Formula & Symmetry & Case & Functional & Remark & Result \\
\hline
1T-HfS2 & P-3m1 & point defect O_i, Δμ_i = 0 for all elements, relative to the elemental phases & r²SCAN+rVV10 with HSE06 band edges & a lower state may be missing; not checked against measurements & formation energy with Fermi level in mid gap -1.04 eV; most stable charge with Fermi level in mid gap 0.00 e \\
β-Si3N4 & P63/m & interstitial Ar, with the pure elements as reservoirs & HSE06 & a lower state may be missing; not checked against measurements & formation energy with Fermi level in mid gap 3.66 eV; most stable charge with Fermi level in mid gap 0.00 e; formation energy with Fermi level at valence band top (charge 0) 3.66 eV \\
polar orthorhombic HfO2 & Pca21 & point defect La_Hf, Δμ_i = 0 for all elements, relative to the elemental phases & HSE06 & a hybrid suits this metal reservoir poorly; not checked against measurements & formation energy with Fermi level in mid gap 1.82 eV; most stable charge with Fermi level in mid gap -1 e; formation energy with Fermi level at valence band top (charge +1) 3.68 eV; formation energy with Fermi level at valence band top (charge 0) 4.11 eV; formation energy with Fermi level at valence band top (charge -1) 4.86 eV \\
ordered Ga0.125Al0.875N & Cm & point defect Sn_Al, ordered alloy, 4b site with 4 N nearest neighbors at an average distance of 1.89 Å, chemical potentials set to those of the pure elements & HSE06 & not checked against measurements & formation energy with Fermi level in mid gap 4.14 eV; most stable charge with Fermi level in mid gap 1 e; formation energy with Fermi level at valence band top (charge +1) 1.52 eV; formation energy with Fermi level at valence band top (charge -1) 10.37 eV \\
As2Se3 & C2/m & P on Se's site, on the 4i site with 3 As neighbours at a mean 2.64 Å, with the pure elements as reservoirs & r²SCAN+rVV10 with HSE06 band edges & not checked against measurements & formation energy with Fermi level in mid gap 0.74 eV; most stable charge with Fermi level in mid gap -1 e \\
argutite (GeO2) & - & point defect H_i, Δμ_i = 0 for all elements, relative to the elemental phases & rev-vdW-DF2 with HSE06 band edges & not checked against measurements & formation energy with Fermi level in mid gap -0.34 eV; most stable charge with Fermi level in mid gap 1 e \\
AsIn & - & point defect Sc_In, Δμ_i = 0 for all elements, relative to the elemental phases & rev-vdW-DF2 with HSE06 band edges & not checked against measurements & formation energy with Fermi level in mid gap -1.15 eV; most stable charge with Fermi level in mid gap 0.00 e \\
trigonal FOY & - & point defect P_i, Δμ_i = 0 for all elements, relative to the elemental phases & r²SCAN with HSE06 band edges & a lower state may be missing; an unsure finite-size correction; not checked against measurements & formation energy with Fermi level in mid gap 5.03 eV; most stable charge with Fermi level in mid gap 3 e \\
bixbyite In2O3 & Ia-3 & point defect Ta_i, Δμ_i = 0 for all elements, relative to the elemental phases & r²SCAN with HSE06 band edges & a lower state may be missing; an unsure finite-size correction; not checked against measurements & formation energy with Fermi level in mid gap -4.00 eV; most stable charge with Fermi level in mid gap 5 e \\
B4C & Cm & point defect P_C, 2a site, 6-fold coordinated by B, average neighbour distance 1.74 Å, with elemental reservoirs & HSE06 & not checked against measurements & formation energy with Fermi level in mid gap 1.23 eV; most stable charge with Fermi level in mid gap 1 e; formation energy with Fermi level at valence band top (charge +1) -0.67 eV; formation energy with Fermi level at valence band top (charge -1) 5.30 eV \\
β-CSi & - & point defect Ru_Si, Δμ_i = 0 for all elements, relative to the elemental phases & r²SCAN with HSE06 band edges & not checked against measurements & formation energy with Fermi level in mid gap 3.99 eV; most stable charge with Fermi level in mid gap 0.00 e \\
sinoite (N2OSi2) & - & point defect Ir_Si, Δμ_i = 0 for all elements, relative to the elemental phases & HSE06 & a hybrid suits this metal reservoir poorly; not checked against measurements & formation energy with Fermi level in mid gap 8.41 eV; most stable charge with Fermi level in mid gap 0.00 e; formation energy with Fermi level at valence band top (charge +1) 6.45 eV; formation energy with Fermi level at valence band top (charge 0) 8.41 eV; formation energy with Fermi level at valence band top (charge -1) 11.72 eV; formation energy with Fermi level at valence band top (charge -2) 16.22 eV \\
zincblende AlP & F-43m & point defect B_P, Δμ_i = 0 for all elements, relative to the elemental phases & rev-vdW-DF2 with HSE06 band edges & not checked against measurements & formation energy with Fermi level in mid gap 3.67 eV; most stable charge with Fermi level in mid gap -1 e \\
zircon (O4SiZr) & - & point defect Sn_Zr, Δμ_i = 0 for all elements, relative to the elemental phases & rev-vdW-DF2 with HSE06 band edges & not checked against measurements & formation energy with Fermi level in mid gap 6.51 eV; most stable charge with Fermi level in mid gap 0.00 e \\
MgO & - & point defect B_Mg, Δμ_i = 0 for all elements, relative to the elemental phases & HSE06 & not checked against measurements & formation energy with Fermi level in mid gap 3.33 eV; most stable charge with Fermi level in mid gap 1 e; formation energy with Fermi level at valence band top (charge +1) 0.06 eV; formation energy with Fermi level at valence band top (charge 0) 5.76 eV; formation energy with Fermi level at valence band top (charge -1) 12.01 eV \\
tetragonal PbTiO3 & P4mm & Ru on Ti's site, with the pure elements as reservoirs & r²SCAN with HSE06 band edges & not checked against measurements & formation energy with Fermi level in mid gap 7.43 eV; most stable charge with Fermi level in mid gap 0.00 e \\
Ge & - & point defect Pd_i, Δμ_i = 0 for all elements, relative to the elemental phases & HSE06 & an unsure finite-size correction; a lower state may be missing; a hybrid suits this metal reservoir poorly; not checked against measurements & formation energy with Fermi level in mid gap 0.82 eV; most stable charge with Fermi level in mid gap 0.00 e; formation energy with Fermi level at valence band top (charge 0) 0.82 eV \\
β-MoSi2 & - & point defect B_Si, Δμ_i = 0 for all elements, relative to the elemental phases & rev-vdW-DF2 with HSE06 band edges & an unsure finite-size correction; not checked against measurements & formation energy with Fermi level in mid gap 0.78 eV; most stable charge with Fermi level in mid gap -1 e \\
HfZrO4 & Cmmm & In on Zr's site, with the pure elements as reservoirs & HSE06 & a lower state may be missing; a hybrid suits this metal reservoir poorly; not checked against measurements & formation energy with Fermi level in mid gap 6.14 eV; most stable charge with Fermi level in mid gap -1 e; formation energy with Fermi level at valence band top (charge +1) 8.20 eV; formation energy with Fermi level at valence band top (charge 0) 8.41 eV; formation energy with Fermi level at valence band top (charge -1) 8.80 eV \\
zincblende Ge0.5Si0.5 & - & point defect Pt_Ge, Δμ_i = 0 for all elements, relative to the elemental phases & r²SCAN with HSE06 band edges & not checked against measurements & formation energy with Fermi level in mid gap 0.12 eV; most stable charge with Fermi level in mid gap 0.00 e \\
sellaite (F2Mg) & - & point defect Sc_Mg, Δμ_i = 0 for all elements, relative to the elemental phases & r²SCAN with HSE06 band edges & not checked against measurements & formation energy with Fermi level in mid gap -1.80 eV; most stable charge with Fermi level in mid gap 1 e \\
3R-MoS2 & R3m & La on Mo's site, with the pure elements as reservoirs & rev-vdW-DF2 with HSE06 band edges & not checked against measurements & formation energy with Fermi level in mid gap 2.04 eV; most stable charge with Fermi level in mid gap -1 e \\
tetragonal OSn & - & point defect Zn_Sn, Δμ_i = 0 for all elements, relative to the elemental phases & rev-vdW-DF2 with HSE06 band edges & an unsure finite-size correction; not checked against measurements & formation energy with Fermi level in mid gap 0.56 eV; most stable charge with Fermi level in mid gap 0.00 e \\
cassiterite (O2Sn) & - & point defect Ce_Sn, Δμ_i = 0 for all elements, relative to the elemental phases & r²SCAN with HSE06 band edges & not checked against measurements & formation energy with Fermi level in mid gap -4.08 eV; most stable charge with Fermi level in mid gap 0.00 e \\